Computed values

r2SCAN predicts that Ti2Ni2Ga (space group P4/mbm) has an interband ε2 (3 eV) of 17 and an interband ε2 (5 eV) of 9.6.